1. HfPt₃Se₆Te₂ (P3m1), P replacing Se (site 2 of 6), 1-in-18 replacement: r2SCAN+rVV10 DOS within ~0.4 eV of EF 0.274 states/eV per atom
2. Mg₃TiNi₄ (P4/mmm), Ag replacing Ni (9-fold site), 1-in-16 replacement: HSE06 DOS within ~0.4 eV of EF 0.431 states/eV per atom
3. B2 CoGa, Pd replacing Co, 1-in-16 replacement: r2SCAN DOS within ~0.4 eV of EF 0.505 states/eV per atom, spin polarization around the Fermi energy 11.70 %, net spin magnetisation per cell 8.18 μ_B, largest on-site spin moment 0.860 μ_B
4. ordered Ga₂.₅Al₁.₅N₃P (Cm), Mg replacing Al (site 3 of 3), 1-in-6 replacement: HSE12s DOS within ~0.4 eV of EF 0.048 states/eV per atom